Simulation summary

Crystal & Space group & Functional & net spin moment [μ_B/atom] \\
\hline
strontium tungsten oxide Sr3W2O9 & R-3c & HSE06 & 0.0 \\
vanadium tungsten boride VWB2 & Amm2 & r2SCAN & 0.0 \\